## ZnInGaAs2S [Cm], donors: 5, acceptors: 5, bias: 0.3
HSE06 with spin-orbit coupling results
computed excess of the smallest direct bandgap over the fundamental bandgap: 0.00 eV
conduction-band density of states mass md* on the n-type side: 0.12 m₀